First-principles data

- Ba2O9SrTi3 in #35: r2SCAN meta-GGA mean Bader basin volume (Ba) 20.2 Å³, mean Bader basin volume (Sr) 15.8 Å³, mean Bader basin volume (Ti) 6.9 Å³, mean Bader basin volume (O) 12.4 Å³
- HoSe6Tb2Tl3 in #12: r2SCAN+rVV10 mean Bader basin volume (Tl) 30.4 Å³, mean Bader basin volume (Tb) 17.0 Å³, mean Bader basin volume (Ho) 16.1 Å³, mean Bader basin volume (Se) 33.4 Å³